{"formula": "BaSrLaRuO6", "sg": "F-43m", "xc": "OFR2", "remark": "not the ground state", "formation energy [eV/atom]": -2.47}
{"formula": "In2PbFeCl6", "sg": "R-3", "case": "-2.4% uniaxial strain along [11-20]", "xc": "DFT (PBEsol)", "net magnetization [Bohr magnetons per atom]": 0.40}
{"formula": "epsilon-CoSi", "case": "+1.5% biaxial strain in the (110) plane", "xc": "r2SCAN meta-GGA", "ΔE vs. the undeformed cell [meV atom⁻¹]": 6.490, "average in-plane normal stress (+ tensile, − compressive) [GPa]": 6.568}
{"formula": "HfMnAuRh", "sg": "F-43m", "xc": "LAK", "remark": "doubtful: it includes the strain energy of another functional's geometry", "formation energy [eV/atom]": -0.50}
{"formula": "Rb4ZrTiBi4", "sg": "I222", "xc": "DFT (PBEsol)", "remark": "without LO-TO splitting", "highest optical phonon frequency at Γ [1/cm]": 260}
{"formula": "Pt2Pd3Ni3", "sg": "Pmmm", "xc": "DFT (PBEsol)", "bulk modulus B0 [GPa]": 228}
{"formula": "LaCuSb2O7Cl", "sg": "P4/mmm", "xc": "r2SCAN meta-GGA", "remark": "doubtful: the average over energy may be far from the value at the Fermi level itself, and can even change the other way", "DOS near EF (about ±0.4 eV) [states/eV per atom]": 0.112}
{"formula": "GeBiTe3", "sg": "R-3", "xc": "r2SCAN+D3(BJ)", "calculated energy gap [eV]": 0.63}
{"formula": "Ti4Co2AgIn4", "sg": "P2/m", "case": "+2.4% biaxial strain in the (001) plane, other dimensions held", "xc": "r2SCAN meta-GGA", "ΔE vs. the undeformed cell [meV atom⁻¹]": 13.44, "average in-plane normal stress (+ tensile, − compressive) [GPa]": 4.949}
{"formula": "TaNb2SiC4", "sg": "P3m1", "case": "P3m1 order with 10% unlike pairs", "xc": "HSE06 hybrid DFT", "calculated energy gap [eV]": 0.00}
{"formula": "Nb3TiC2N2", "sg": "P3m1", "xc": "PET-OMat-S (machine-learned potential)", "formation energy [eV/atom]": -0.89}
{"formula": "RuCuAl2", "sg": "P4/mmm", "xc": "WC", "minimum optical phonon frequency ω_min at the Γ point (imaginary modes negative) [1/cm]": 146.3}